Computed values

- W3Te4Se2 [P-6m2]: r2SCAN shifted to the HSE06 gap + spin-orbit coupling zero-frequency electronic refractive index 3.68, electronic dielectric constant 13.5, refractive index at a wavelength of 589 nm 4.12, Δn (long-wavelength limit) 0.838, refractive-index anisotropy at 589 nm 0.900, direct-transition absorption onset at α = 1 × 10⁴ cm⁻¹ 1.22 eV